First-principles data

formula & symmetry & system & method & remark & result \\
\hline
SiC & F-43m & As on Si's site at the intrinsic stacking fault on (111), charge +1, relative to its site in the bulk on the polar fault's lower-energy side & r²SCAN (VASP) & not checked against measurements; uncertain by about 0.01 eV from the potential step across the fault & site energy at 0.3 Å from the fault center toward the cation face (hexagonal stacking) 0.139 eV; segregation energy E_seg (negative if favourable) in locally hexagonal stacking, 2.2 Å from the fault centre on the anion-face side 0.230 eV; relative energy of the site with local cubic stacking 2.8 Å from the fault midplane on the cation-face side 0.032 eV; relative energy of the site in a cubic-stacked layer 4.7 Å from the fault centre towards the anion-terminated face 0.248 eV; relative energy of the site in a cubic-stacked layer 12.3 Å from the fault centre towards the anion-terminated face 0.245 eV \\
Ge (germanium) & Fd-3m & gallium on a germanium site at a coherent twin boundary (CTB) on (111), charge -1, relative to its site in the bulk & r²SCAN (VASP) & not checked against measurements & E_seg (hexagonal stacking, 1.2 Å from the fault midplane) 0.014 eV; site energy ΔE in a cubic (ABC) stacking environment, 2.1 Å from the central plane of the planar defect 0.018 eV; site energy ΔE in a cubic (ABC) stacking environment, 4.5 Å from the central plane of the planar defect 0.001 eV; site energy ΔE in a cubic (ABC) stacking environment, 5.3 Å from the central plane of the planar defect 0.002 eV \\
GaAs (gallium(III) arsenide) & F-43m & Mg_Ga at the ESF on the (111) plane, charge -1, relative to its site in the bulk on the polar fault's lower-energy side & PBEsol on rescaled r²SCAN geometries (VASP) & not checked against measurements; uncertain by about 0.005 eV from the potential step across the fault & relative energy of the site in a cubic-stacked layer 1.2 Å from the fault centre towards the anion-terminated face -0.012 eV; site energy at 2.0 Å from the fault center toward the cation face (hexagonal stacking) -0.017 eV; segregation energy E_seg (negative if favourable) in locally hexagonal stacking, 4.5 Å from the fault centre on the anion-face side -0.022 eV \\